Ru [P63/mmc], solute W on the (0001) surface, unreconstructed, with the A step (close-packed, with a square microfacet), on the vicinal (01-19) surface with terraces 10.5 Å wide on average, between A and B steps in turn, one W per 8.1 Å of step, with W attached to the step as an adatom / PBEsol / magnetic moment of W 0.0 μB
H-transfer step from adsorbed NHNH to the Rh(100) surface, NHNH* → NHN* + H* / rev-vdW-DF2 (remark: this method missed its lab check) / activation barrier from the adsorbed reactant 1.14 eV / energy of the transition state relative to the gas-phase reactant -1.99 eV
2H-WSe₂, phosphorus replacing selenium neighboring molybdenum replacing tungsten (P(Se)–Mo(W)), 2H polytype, at the measured lattice, charge 0, Cs symmetry, local vibrational mode: the 3rd highest of 3, mainly a stretch of W-P / r2SCAN / share of the mode's kinetic energy (on the defect's P) 0.86 / share of the mode's kinetic energy (on a W 2.40 Å from the defect's P) 0.09 / angle of the motion from the c axis (for the defect's P) 70 degrees
hexagonal La₂O₃(0001) hydroxylated to 10.0 OH/nm², reaction O-H* + ZrCp(NMe2)3 → O-Zr(C5H5)(NMe2)2* + HNMe2 (first ligand exchange), 1.20 nm² slab cell / RPBE//r²SCAN+rVV10 (remark: r2SCAN+rVV10 missed its lab check on barriers; the path ends above the lowest product, and the step's own rise may be far lower) / overall barrier (largest rise from any state to a later one, desorption included) 1.35 eV
ScAl₃ [Pm-3m], freestanding 1.3 nm thick membrane with (110) surface orientation, made, 9 atomic layers, Al-terminated on both sides, ordered F adlayer of 4.2 atoms/nm² on the top surface, T = 300 K, transport along [001] / PBEsol on rescaled r²SCAN geometries (remark: not checked against measurements) / ballistic conductance per width 9.59 G₀/nm / ballistic conductance per cross-sectional area 0.573 ×10¹⁵ S/m² / ratio to the bulk's ballistic conductance per area 0.981 / ratio to the bulk's conductivity (at the same constant relaxation time) 0.666 / ratio to the clean film's ballistic conductance (along the same crystal direction) 0.917
Ta substituting for Si at the coincidence interface of Si-terminated CoSi2(111) with N-terminated WC-type TaN(0001), one solute atom per 0.86 nm², matched at 7:12 surface cells, rotated by 10.9°, TaN strained by -2.2% and -2.2% / RPBE (remark: the same calculation in r2SCAN missed its lab check; an idealized interface, with no sites tried inside the TaN; a lower structure may exist; the clean interface may be only metastable; the conductor would break within itself first; the fracture surfaces are metastable) / Rice-Wang change in the work of separation per solute atom (negative if embrittling) (solute on the TaN fracture surface) 0.04 eV
amorphous Ga2O3, O atom (bonded to 3 Ga at 1.81 to 1.96 Å), defect-free, quenched sample 8 / LAK on r²SCAN geometries (remark: such values missed their lab check; a learned potential made the glass) / quadrupole coupling C_Q of ¹⁷O 5.53 MHz
In-Ga-Zn oxide (amorphous, 5:1:3 metal atomic ratio), Zn atom (bonded to 4 O; 2.76 Å from the defect) at an O vacancy (charge +2; the missing O was bonded to 2 In and 2 Zn; nearest metals In at 2.1 Å, Zn at 2.2 Å, In at 2.6 Å, Zn at 2.8 Å and In at 3.4 Å) / r2SCAN (remark: such values missed their lab check; a learned potential made the glass; the sign means little, as η is near 1) / quadrupole coupling C_Q of ⁶⁷Zn 17.5 MHz / field-gradient asymmetry η 0.94
diamond cubic Si [Fd-3m], interstitial iron neighboring a substitutional zinc atom (Feᵢ–Zn(Si)), ground-state configuration in each charge state / HSE06 / lowest principal value of the elastic dipole (positive if it expands the crystal) (charge -1, Fermi level at the valence band top) 3.0 eV / middle principal value of the elastic dipole (positive if it expands the crystal) (charge -1, Fermi level at the valence band top) 3.0 eV / highest principal value of the elastic dipole (positive if it expands the crystal) (charge -1, Fermi level at the valence band top) 5.4 eV
alpha-cristobalite SiO₂ (101) surface carrying 4.9 × 10¹⁴ single silanols/cm², band of the antisymmetric N-C stretch of CH3 bonded to N (the higher in wavenumber of 2 such; one mode per cell) at the reacting site after the step O-H* + SiMe2(NMe2)2 → O-SiMe(NMe2)2* + CH4, lateral cell size 1.6 nm² / PBEsol (remark: the product may have lower forms) / mean length of the stretching bonds 1.444 Å
post-abstraction complex for PtF₆ + SiCl₃ → PtF₅ + SiCl₃F (gas phase), 2S+1 = 2 / PW6B95-D3(BJ)//ωB97X-D3(BJ) (remark: not checked against measurements; strong spin-orbit coupling is left out) / enthalpy at 298 K relative to the separated reactants -547.9 kJ/mol
the gas-phase dissociative ionization e⁻ + BMe2Ph → BMe2 + Ph⁺ + 2 e⁻ / r²SCAN-D4//ωB97X-D3(BJ) (remark: not checked against measurements) / thermochemical threshold energy at 0 K 12.84 eV
CH3NHCCH adsorbed on Al/Cu-terminated θ-CuAl2(101) / detailed balance with unit sticking on r²SCAN+rVV10//rev-vdW-DF2 (remark: the same calculation in rev-vdW-DF2 missed its lab check on binding energies) / log10 of the desorption rate constant in s⁻¹ (200 °C) -11.3 / log10 of the desorption rate constant in s⁻¹ (300 °C) -6.1 / log10 of the desorption rate constant in s⁻¹ (400 °C) -2.5
Al [Fm-3m], randomly placed Zr atoms on Al sites, 12.0 per 100 lattice sites / PBEsol / density 3.40 g/cm³ / volume change from the perfect crystal with as many sites (uncertain by 0.5 points or more) 4.7 %
single added water, H₂O or 2OH, in amorphous Ga–Zn–O (Ga:Zn = 2:1 at.), at a site beside a void where it rests at charge 0 as a whole molecule, with O bonded to Zn at 2.05 Å / HISS (remark: a learned potential made the glass; not checked against measurements, and a related check on crystals missed; one site in one model) / energy as two hydroxyls less that as the whole molecule 0.25 eV
adsorbate-free Ta(110) surface, ordered monolayer of the phosphonic acid C6H6F9O3P (R-PO(OH)2 → RPO3H* + ½ H2, R = 1H,1H,2H,2H-perfluorohexyl) / rev-vdW-DF2 (remark: not checked against measurements; a small difference, which magnifies errors) / reaction energy per added molecule (on going from 2.61 to 3.26 per nm², negative if favourable) -3.4 eV / reaction energy per added molecule (on going from 3.26 to 3.72 per nm², negative if favourable) -3.1 eV
3C-SiC [F-43m], gold replacing carbon (Au(C)), q = +1, without phonon-carrier scattering / r²SCAN + T-matrix and Boltzmann transport (remark: this method missed its lab check on dopants that give free carriers; the defect's scattering is probably a little low; rough, as its electronic state depends on the k-points) / lattice thermal conductivity at 300 K (1e17 defects/cm³) 501 W/(m K) / lattice thermal conductivity at 300 K (1e18 defects/cm³) 476 W/(m K) / lattice thermal conductivity at 300 K (1e19 defects/cm³) 358 W/(m K) / lattice thermal conductivity at 300 K (1e20 defects/cm³) 143 W/(m K)
amorphous indium-zinc oxide (5:1 In:Zn), O atom (bonded to 3 In and 1 Zn; 3.22 Å from the defect) at an O vacancy (charge +2; the missing O was bonded to 3 In; nearest metals In at 2.1 Å, In at 2.1 Å, In at 2.7 Å, Zn at 3.0 Å and In at 3.8 Å) / LAK on r²SCAN geometries (remark: such values missed their lab check; a learned potential made the glass) / quadrupole coupling C_Q of ¹⁷O 1.40 MHz
MoF₃(ads) → MoF₂(ads) + F(ads) on tetragonal MoSi₂(110) (Mo/Si termination) / r²SCAN+rVV10//rev-vdW-DF2 (remark: the same calculation in rev-vdW-DF2 missed its lab check) / activation barrier from the adsorbed reactant 0.88 eV
Ga dangling bond back-bonded to three As atoms near the Al₂O₃/In₀.₅Ga₀.₅As(110) interface, 1.2 Å into the In0.5Ga0.5As from interface 1, the upper (110) face of In0.5Ga0.5As against Al2O3, total charge +1, reaction: Ga-H + H on an anion → bare Ga + H2 / HSE06 (remark: one path at one site in one model; an end point may not be fully relaxed; not checked against measurements) / forward barrier 1.29 eV
wurtzite GaN [P63mc], B on Ga's site next to Ca on Ga's site, charge 0, Cs symmetry, local vibrational mode: the 7th highest of 9, in a phonon gap / r2SCAN / share of the mode's kinetic energy (on the defect's B) 0.28 / share of the mode's kinetic energy (on an N 1.44 Å from the defect's B) 0.22 / share of the mode's kinetic energy (on an N 1.54 Å from the defect's B, the higher in share of 2 such) 0.14 / share of the mode's kinetic energy (on an N 1.54 Å from the defect's B, the lower in share of 2 such) 0.14 / angle of the motion from the c axis (for the defect's B) 56 degrees
Ta2Si [I4/mcm], free-standing 0.98 nm diameter [001] nanowire, 24 atoms per repeat, as Ta16Si8 / r2SCAN (remark: partly reconstructed from the ideal cut; magnetic here, unlike the bulk, perhaps spuriously) / mean change in bond length on relaxing from the ideal cut -0.9 % / largest distance between nuclei across the wire 8.6 Å
GaN:In (P6₃mc) with [In] = 6.1×10²⁰ cm⁻³ (1.39% of Ga sites), regularly spaced neutral dopants, constrained to the pristine r2SCAN cell, no SO coupling / LAK on r²SCAN geometries (remark: the same calculation in HSE06 missed its lab check) / computed change in the band gap on doping (between the host-like band edges) -0.023 eV
reaction Al(N(CH3)2)(acac)* → Al(acac)* + N(CH3)2* on Al/Cu-terminated η2-CuAl(001) (axes b < c < a), acac: acetylacetonate / rev-vdW-DF2 (remark: the saddle has no imaginary mode on a rigid slab) / Al-N distance in the transition state (breaking bond) 3.41 Å / net Bader charge on the adsorbate in the transition state -2.03 e / zero-point correction to the forward barrier -0.08 eV
bare (10-10) face of beta-Si₃N₄, S atom (bonded to 2 H, and to Si of the surface) of intact adsorbed H2S, adsorbate coverage of 0.76 per nm² / HSE06 ΔSCF on r²SCAN+rVV10 geometries (remark: not checked against measurements; less sure, as electrons probably drifted into a level that the hole pulls down) / core-level S 2p3/2 binding-energy shift (relative to S bonded to 2 H in gaseous H2S) 1.88 eV
InAs [F-43m], under uniaxial strain perpendicular to (110), in-plane lattice parameters fixed / PBEsol (remark: not checked against measurements) / ideal strength in uniaxial strain (first peak of the true stress) 11.1 GPa / engineering tensile strain at the peak stress 24 %
Y₂O₃ (bixbyite), (111) surface, no adsorbates, reaction YCl3(N2H4)* + 3 H* (on O) → Y vacancy holding 3 H + YCl3(N2H4)(g) at a top Y atom (originally bonded to 5 O), lateral cell area of 1.94 nm² / HSE06-D3(BJ)//r²SCAN+rVV10 (remark: not checked against measurements; a state may be metastable) / desorption energy of the etch product 7.02 eV
substitutional S on Al sites at the IrAl(110)/O-terminated α-quartz SiO₂(0001) coincidence interface, areal solute density 1/1.27 nm⁻², commensurate 10:6 surface cells, θ = 0°, ε(SiO₂) = 1.4%, -0.6% / RPBE (remark: the same calculation in r2SCAN missed its lab check; an idealized interface, with no sites tried inside the SiO2; the partner has distorted; the conductor would break within itself first; the fracture surfaces are metastable; the bare oxygen-rich face may have a lower form) / Rice-Wang change in the work of separation per solute atom (negative if embrittling) (solute on the IrAl fracture surface) -2.94 eV
amorphous Si4O5N2, one NH3 molecule, at one cell's bottleneck, in a ring of 8 Si, 3 N and 5 O atoms, centred 2.03 Å from the nearest atom of the undisturbed glass, closest contact H to O 1.94 Å / transition-state theory on r²SCAN+rVV10 (remark: not checked against measurements; a learned potential made the glass; may hold only below about 10^-3 Pa; a lower path may be missing; uncertain by an order of magnitude or more; a real film may be far more permeable) / log10 of the permeability in mol/(m s Pa) (that cell's, dilute gas, 25 °C) -42.6
In-Ga-Zn oxide (amorphous, 5:1:6 metal atomic ratio), In atom (bonded to 4 O at 2.02 to 2.15 Å), pristine structure from quench run 7 / LAK on r²SCAN geometries (remark: such values missed their lab check, which had only other elements; a learned potential made the glass) / quadrupole coupling C_Q of ¹¹⁵In 266 MHz
the reaction CF4* → CF3* + F* on Ir(100) / harmonic transition-state theory on optB88-vdW//rev-vdW-DF2 (remark: the same calculation in rev-vdW-DF2 missed its lab check on barriers) / log10 of the forward rate constant in s⁻¹ (200 °C) -6.1 / log10 of the forward rate constant in s⁻¹ (300 °C) -2.7 / log10 of the forward rate constant in s⁻¹ (400 °C) -0.3 / log10 of the backward rate constant in s⁻¹ (300 °C, per site at unit coverages) -6.7 / log10 of the reaction probability per collision from the gas (300 °C) -15.6
bare MgO(100) surface, one impact of a neutral 5 eV H atom, incident along the normal, on a line that passes 1.09 Å from O at the top and 1.11 Å from Mg at the top, slab at 0 K / PBEsol on r²SCAN geometries (remark: not checked against measurements; one trajectory, not a mean) / lasting energy change (of the relaxed slab holding the H and whatever left it, at rest, over the untouched slab and the free projectile) 0.36 eV